Computed values

* interstitial C near the interface of SiO2 on 4H-SiC(1-100), 0.6 Å into the amorphous SiO2 from interface 2, bonded to 1 C + 1 O at charge +2, bonded to 1 C + 2 Si at charge -2: HSE (remark: one site in one model; this method missed its lab check) Franck–Condon level for +2 → +1 above the valence band top of 4H-SiC 1.96 eV, lattice relaxation energy following the vertical +2 → +1 transition 1.57 eV, configuration coordinate displacement ΔQ for the +2/+1 transition 2.1 amu^½ Å